{"compound": "Ge(100)-(2×1), with one SH and one H on each dimer, and every SH on the same side of the row", "system": "recoil ejection of SH from the surface, 1.28 nm² cell, 0 K, initial velocity along the outward normal given to the whole SH unit, which is anchored by 1 S-Ge bond and whose S sits 0.23 Å below the top atom", "method": "DFT-r2SCAN", "S–Ge bond length to the surface before the recoil [angstrom]": 2.27, "S-H bond length within the group (before the kick) [Å]": 1.34, "initial net Bader charge of the group [e]": -0.38, "pre-kick Bader charge of the kicked S [e]": -0.37}